r²SCAN+rVV10 run on hexagonal LaZn5(10-10) grown on cubic Au(100) finished: W_sep = 2.93 J m-2, minimum interfacial distance = 2.47 Å, work function difference (LaZn5 minus Au) = -1.12 eV
r²SCAN+rVV10 run on orthorhombic FeP2(010) grown on trigonal HfS2(0001) finished: W_sep = 0.290 J m-2, minimum interfacial distance = 3.18 Å, potential step due to the interface dipole = -0.140 eV